First-principles data

Within PBEsol, orthorhombic CaY<sub>2</sub>Se<sub>4</sub> (space group No. 74) is found to have a formation energy from the elements of -1.9 eV per atom.
Within LDA, a neutral O vacancy in LiH3N3C3O3Cl (space group R3m) (28-atom cell, from the pure elements) (remark: doubtful: it includes the strain energy of another functional's geometry) is found to have an energy of formation of 4.8 eV.